Calculated properties

Pd6CuIn3 (space group P21/m) by r2SCAN meta-GGA => electrons per atom (filled shells, Pd 4d) 9.4, band centre from the Fermi level (filled shells, Pd 4d) -2.93 eV, electrons per atom (filled shells, Cu 3d) 9.8, band centre from the Fermi level (filled shells, Cu 3d) -2.23 eV, electrons per atom (filled shells, In 5s) 1.0, band centre from the Fermi level (filled shells, In 5s) -6.54 eV
Na2MnGeF6 (space group R3) by r2SCAN+U => log moment slope with log volume 0.00, hydrostatic bulk modulus 47.1 GPa
Ca2Ni2GeSi (space group P4mm) by r2SCAN meta-GGA => field gradient Vzz (Ni) 0.35 ×10²¹ V/m², field gradient's asymmetry (Ni) 0.82, quadrupole coupling size (Ni) 1.38 MHz, highest NQR line (Ni) 0.767 MHz, field gradient Vzz (Ge) 1.61 ×10²¹ V/m², field gradient's asymmetry (Ge) 0.00
V2Ir3Al (space group P4/mmm) by r2SCAN meta-GGA => mean Bader basin volume (V) 9.1 Å³, mean Bader basin volume (Ir) 19.9 Å³, mean Bader basin volume (Al) 4.2 Å³
FeCo7 (space group Cmmm) by r2SCAN meta-GGA => interband ε2 (3 eV) 16, interband ε2 (5 eV) 4.4
Ba4Pd3NbO12 (space group R-3m) by r2SCAN meta-GGA => log moment slope with log volume 0.20, hydrostatic bulk modulus 122 GPa
Nd4Cu2O7 (space group C2/m) by r2SCAN meta-GGA => bulk over shear modulus 2.51, longitudinal sound speed 5.23 km/s, transverse sound speed 2.67 km/s, mean sound speed 2.99 km/s, Debye temperature 363 K, minimum lattice thermal conductivity 0.98 W/(m K)
cubic double perovskite La2CoFeO6 by r2SCAN+U => electron density of states mass 4.1 m_e, effective density of conduction states at 300 K 2.1e+20 per cm³, distance to the next conduction band of its spin 0.05 eV, hole mass 6.6 m_e, hole density of states mass 19 m_e, effective density of valence states at 300 K 2.1e+21 per cm³
Fr2KCuF6 (space group Fm-3m) by r2SCAN shifted to the HSE06 gap => refractive index at long wavelengths 1.60, electronic permittivity 2.55, refractive index at 589 nm 1.62, Abbe number 37, onset of direct absorption at 1 per μm 4.26 eV, calculated onset above band gap 0.00 eV
La3Pt2Sn3 (space group Cmcm) by r2SCAN meta-GGA => interband ε2 (0.5 eV) 27, interband ε2 (0.75 eV) 34, interband ε2 (1 eV) 23, interband ε2 (1.25 eV) 21, interband ε2 (1.5 eV) 19, interband ε2 (2 eV) 18
ZrVIr (space group Imma) by r2SCAN meta-GGA => colour CIELAB (L*) 80, colour CIELAB (a*) 2, colour CIELAB (b*) 0.00, colour CIELAB (C*) 2
Ra2YIrO6 (space group Fm-3m) by r2SCAN meta-GGA => site moments (Ir) 0.84 μB, site moments (O) 0.13 μB
MnSb4Se7 (space group Cm) by r2SCAN+rVV10 shifted to the HSE06 gap => refractive index at 589 nm (at 32° from c) 4.11, refractive index at 589 nm (along b) 4.81, refractive index at 589 nm (at 19° from a) 4.82
Co2Sn3Se3 (space group R-3) by r2SCAN meta-GGA => mean Bader charge (Co) -0.01 e, mean Bader charge (Sn) 0.68 e, mean Bader charge (Se) -0.67 e
PdPt2Al2 (space group P4/mbm) by r2SCAN meta-GGA => plasma frequency 5.05 eV, rms Fermi velocity 6.71 ×10⁵ m/s, resistivity times mean free path 13.9 ×10⁻¹⁶ Ω m², lowest plasma frequency 4.50 eV, highest plasma frequency 6.01 eV, resistivity times mean free path along best axis 9.54 ×10⁻¹⁶ Ω m²
YPtAu2 (space group I-4m2) by r2SCAN meta-GGA => states at the Fermi level 0.27 per eV per atom